Simulation summary

Q: What does PET-OMAD-S (machine-learned potential) give for TiNbTaN₃ in #8?
A: The average volume per atom is 10.3 Å³ per atom.

Task: estimate the EAM (force field) result for NiCuAg₃ in #8 (under 16 GPa pressure).
Answer: average volume per atom 13.7 Å³ per atom